Computed values

Compound, Symmetry, Method, Remark, Alloy formation enthalpy from the Amm2 parent compounds Nb2CN and Nb2SiN [meV/atom]
Nb6Si2CN3, Amm2, r2SCAN+rVV10, doubtful: it includes the strain energy of another functional's geometry, 153.2
C2N3Nb6Si, No. 38, optB88-vdW, doubtful: it includes the strain energy of another functional's geometry, 109.4